Na₂LiSn (F4̄3m, no. 216) (element: Na) was studied in r2SCAN, where its binding energy of the loosest Na atom equals 0.85 eV, its voltage for the loosest Na atom equals 0.85 V, its volume that the loosest Na atom takes up equals 12.5 Å³ and its change of the cell's net moment with one Na atom removed equals 0.00 μB.

Na₃MgNbO₅ (C2/m, no. 12) (element: Na) was studied in r2SCAN, where its binding energy of the loosest Na atom equals 4.32 eV, its voltage for the loosest Na atom equals 4.32 V, its volume that the loosest Na atom takes up equals -4.1 Å³ and its change of the cell's net moment with one Na atom removed equals 1 μB.

Na3MgSbO5 (C2/m) (element: Na) was studied in r2SCAN, where its binding energy of the loosest Na atom equals 4.21 eV, its voltage for the loosest Na atom equals 4.21 V, its volume that the loosest Na atom takes up equals -4.2 Å³ and its change of the cell's net moment with one Na atom removed equals 1 μB.